First-principles data

Calculations on one additional F atom incorporated in an amorphous W36Si14N50 matrix (in one cell, at the highest saddle of the easiest endless path, with nearby atoms W 2.11, N 2.20, N 2.25, W 2.29, N 2.30, W 2.48 Å away, without zero-point energy) with r2SCAN meta-GGA (remark: not checked against measurements; the glass itself settled at a site, which makes this unsure; a most stable site has a host atom moved to another place, and a lower one may have been missed; an unconverged hop may be higher; for H in metallic glasses such barriers are mostly above the measured ones; a learned potential made the glass) yield an activation energy of diffusion of 3.83 eV.
Calculations on an Pt atom dissolved interstitially in amorphous Al2O3 (defect charge 0, ensemble average over cells) with r2SCAN meta-GGA (remark: a learned potential made the glass) yield a Bader charge of Pt (at the start of migration) of -0.31 e, a net spin moment (at the start of migration) of 0.0 μB, a distance from Pt to its nearest atom (at the start of migration) of 2.06 Å and a strain energy of the glass (at the start of migration) of 1.15 eV.
Calculations on Ti interstitial in hydrogenated amorphous silicon carbonitride (a-SiCN:H, 39 at.% H) (total cell charge +2, mean over cells of the lowest-energy site) with r2SCAN meta-GGA (remark: the glass is a bond-switching model) yield a Bader charge of Ti of 1.75 e and a net spin moment of 1 μB.
Calculations on the point defect W_{Au} in cubic gold (Fm-3m) with optB86b-vdW on r²SCAN geometries (remark: not checked against measurements) yield a solution energy (against bulk W) of 1.96 eV.
With r2SCAN meta-GGA, we obtain for the Al_{Si}–H_{i} complex in zircon (ZrSiO4) (charge 0, atom: Al with 4 O at 1.70 to 1.80 Å, part of the defect) a Bader charge of Al (ground state) of 2.46 e.
With r2SCAN meta-GGA, we obtain for the Ar impurity in the bcc-Mo Σ3(110) twist GB (1 solute atom per 0.84 nm²) (remark: only its sign was checked against measurements) a Rice-Wang change in the work of separation per solute atom (negative if embrittling) (solute at its most stable site on either fracture surface) of -7.90 eV and a change in the work of separation per area (solute at its most stable site on either fracture surface) of -1.50 J/m².
With r2SCAN meta-GGA, we obtain for the Zn_{In}–Va_{In} complex in c-indium sesquioxide (first In site 6-coordinate by O, mean 2.18 Å, second In site 6-coordinate by O, mean 2.19 Å, spin-only moments 0 μB (charge -2) and 1 μB (charge -3), charge -2 in a higher-lying local minimum) (remark: one charge is never the lowest (negative U); a lower electronic state was found; the pair isn't bound at some charges; such energies were too low in their lab check) a vertical photoionization energy (electron release from charge -3) of 1.36 eV.
Calculations on a Zn atom (bonded to 5 O at 2.00 to 2.48 Å) in amorphous In-Ga-Zn oxide (In:Ga:Zn = 5:1:3) (defect-free, quenched sample 6) with r2SCAN meta-GGA (remark: such values missed their lab check; a learned potential made the glass) yield a quadrupole coupling C_Q of ⁶⁷Zn of 9.6 MHz and a field-gradient asymmetry η of 0.87.
With r²SCAN+rVV10, we obtain for the band of the umbrella of CH3 bonded to Si (3 modes per cell) at the reacting site before the step O-SiMe3* + Al2Me6 → O-Al2Me5* + SiMe4 (earlier: SiMe3(NMe2) binds at O-H and loses NMe2 as HNMe2) on hydroxylated α-Al2O3(0001) slab bearing 15.3 bridging OH per square nanometer of surface (in-plane cell area of 1.4 nm²) (remark: such values missed their lab check in r2SCAN+rVV10) a harmonic wavenumber of the band's lowest mode of 1237 cm-1, a harmonic wavenumber of the band's highest mode of 1257 cm-1, a harmonic wavenumber (as seen by a field normal to the surface) of 1255 cm-1 and a harmonic wavenumber (as seen by a field parallel to the surface) of 1242 cm-1.
With r²SCAN+rVV10, we obtain for cation-codoped polar orthorhombic HfO2 containing Si (6.25% of cation sites) and Ti (6.25% of cation sites) (zero stress, one Hf28Si2Ti2O64 SQS supercell, coherent switching, oxygen moving across the cation planes, Pbcm pathway) (remark: the polar phase is strongly distorted) a volume per cation site (at the transition state) of 32.18 Å³ and a calculated band gap (at the transition state) of 3.6 eV.
With rev-vdW-DF2, we obtain for N(CH3)2 adsorbed on Ru/Si-terminated CsCl-type RuSi(110) precovered with 14.4 Si per nm² (0.97 nm² cell) (remark: the surface itself rearranges) a shortest bond from adsorbate N to surface Si of 1.73 Å, a longest C-H bond length within the adsorbate of 1.11 Å and a longest C-N bond length within the adsorbate of 1.46 Å.
With r²SCAN on HSE06 geometries, we obtain for the Al_{Si}–Y_{Hf} complex in tetragonal hafnium orthosilicate (I41/amd) (charge -1, spin 1/2, about Cs symmetry, nucleus: Y with 8 O at 2.17 to 2.40 Å, part of the defect, 2.28 Å from the atom with the most spin) (remark: the isotropic part lacks core polarization) an isotropic ⁸⁹Y hyperfine coupling a of 4.73 MHz and an axial ⁸⁹Y hyperfine coupling b (A∥ = a + 2b) of 0.22 MHz.
Calculations on the ligand transfer Cl* + HCOOH → HCOO* + HCl, which hands HCOO to a top Ga atom (originally bonded to 3 N and 2 Cl) on Cl-covered GaN(0001) having three Cl atoms for each four uppermost Ga (surface area of 1.05 nm² per cell) with ωB97M-V//r²SCAN+rVV10 (remark: not checked against measurements; the polar slab has an unscreened field) yield an adsorption energy before reaction (negative if bound) of -0.87 eV and a reaction energy (from the separated reactants to the separated products, in the surface's lowest form found) of -0.71 eV.
Calculations on a C atom (bonded to 3 H and C; one of 4 alike) of intact adsorbed SiH3(NiPr2) on clean RuAl(110) (coverage = 1.00/nm2) with PBEsol ΔSCF on r²SCAN+rVV10 geometries (remark: not checked against measurements; at best metastable, as a reacted form is lower; the hole is probably overscreened in this small cell) yield a core-level C 1s binding-energy shift (relative to C bonded to 3 H and C in gaseous SiH3(NiPr2), after adding the adsorbate-free surface's work function) of -0.72 eV.
With r²SCAN+rVV10//rev-vdW-DF2, we obtain for the reaction Ru(CH2C(CH)CH2)(CO)3* → Ru(CO)3* + CH2C(CH)CH2* on Ru(0001) precovered with 12.6 O per nm² (in-plane cell area 1.59 nm²) (remark: the same calculation in rev-vdW-DF2 missed its lab check on clean surfaces' barriers; the barrier may be too high, as the path starts above the reactants' lowest state) an activation barrier from the adsorbed reactant of 1.22 eV and a reverse activation barrier from the separately adsorbed products of 2.21 eV.
Calculations on the gas-phase dissociative ionization e⁻ + GeH3(NHtBu) → GeH3⁺ + NHtBu + 2 e⁻ with CCSD(T)//ωB97X-D3(BJ) (remark: not checked against measurements) yield a thermochemical threshold energy at 0 K of 11.33 eV.
Calculations on a Ga atom (with a share of the trapped electrons; neighbours O at 1.92, 1.94 and 1.96 Å; nearest metal In at 2.70 Å; 2.84 Å from the defect) at an O vacancy holding one H (charge -1; as H on metal; the missing O was bonded to 1 In and 2 Ga; nearest metals Ga at 1.8 Å, In at 2.4 Å, Ga at 2.8 Å, In at 3.4 Å and Ga at 3.5 Å) in non-crystalline In–Ga–Zn oxide with [In]:[Ga]:[Zn] = 3:2:1 with HSE06 on r²SCAN geometries (remark: such values missed their lab check; a learned potential made the glass; it may ionize in a larger cell; metals trap two of the electrons, and in HSE06 such forms are almost never as stable as charge +1) yield a quadrupole coupling C_Q of ⁷¹Ga of -19.5 MHz and a field-gradient asymmetry η of 0.88.
Calculations on chlorine interfacial diffusion at the coincidence-lattice interface of Cu(111) against O-terminated SiO2 α-quartz (0001) (4:1 lattice match, 0° rotation, strains of 2.8% and 2.8% in SiO2) with DFT (PBEsol) (remark: the same calculation in r2SCAN missed its lab check; an idealized interface) yield a segregation energy from its most stable site in bulk Cu (negative if bound) of -2.07 eV.
Calculations on the Be_{B}–Mg_{B} complex in zinc blende boron nitride (charge -1, spin 1/2, about Cs symmetry, nucleus: Be with 4 N at 1.64 to 1.67 Å, part of the defect, 1.64 Å from the atom with the most spin) with HSE06 hybrid DFT yield a principal ⁹Be hyperfine value (smallest in size) of 3.08 MHz, a principal ⁹Be hyperfine value (middle in size) of 5.26 MHz and a principal ⁹Be hyperfine value (largest in size) of 6.91 MHz.
With DFT (PBEsol), we obtain for Y-substituted polar orthorhombic HfO2 with Y on 6.25% of cation sites and 1.56% of the O sites vacant to compensate it (epitaxial constraint: polar phase (111), biaxial strain +1%, orientation of lowest energy for this phase, 1 SQS, Hf30Y2O63) (remark: not checked against measurements) a shortest edge of the pseudocubic cell of 5.054 Å, a middle edge of the pseudocubic cell of 5.091 Å and a longest edge of the pseudocubic cell of 5.259 Å.
Calculations on one N2 molecule in borosilicate glass with four B to 15 Si (modelled as Si30B8O72) (at one cell's bottleneck, in a ring of 7 Si, 3 B and 10 O atoms, centred 2.42 Å from the nearest atom of the undisturbed glass, closest contact N to B 2.66 Å) with r²SCAN on r²SCAN+rVV10 geometries (remark: not checked against measurements; the glass is a bond-switching model) yield a barrier to permeation (highest point of the easiest path through the glass, relative to the free gas) of 0.57 eV and a barrier to diffusion (highest point of the easiest path through the glass, relative to the lowest site) of 0.68 eV.
Calculations on a surface O atom (bonded to 3 Hf, and to Al of the adsorbate; 1.6 Å below the adsorbate-free surface's top heavy atom) beside the adsorbed product of the step O-H* + O-AlMe(OiPr)* → (O)2Al(OiPr)* + CH4 (earlier: AlMe2(OiPr) monomer binds at O-H and loses Me as CH4) on OH-terminated m-HfO2(-111) (terminal OH: 2.3 nm⁻², bridging OH: 2.3 nm⁻²) (coverage = 0.76/nm2) with r²SCAN+rVV10 (remark: the product may have lower forms) yield a shortest bond length O-Hf of 2.17 Å, a longest bond length O-Hf of 2.21 Å and a bond length O-Al (to the adsorbate) of 1.90 Å.
Calculations on the reaction cyclo[C(CH2CH3)(SiH3)CHCHCHCH]* → (EtCp)* + SiH3* on Ni/Si-terminated NiSi(010) (axes b < a < c) with RPBE//rev-vdW-DF2 yield an activation barrier from the adsorbed reactant of 1.16 eV and an energy of the transition state relative to the gas-phase reactant of 0.24 eV.
With PBEsol ΔSCF on r²SCAN+rVV10 geometries, we obtain for an F atom (bonded to Cl) of intact adsorbed ClF3 on clean monoclinic ZrO2(-111) surface (coverage = 0.75/nm2) (remark: its lab check passed, but had no case like this; at best metastable, as a reacted form is lower; less sure, as electrons probably drifted into a level that the hole pulls down) a core-level F 1s binding energy (from the vacuum level of the adsorbate-free surface, calibrated to one measured line) of 689.36 eV.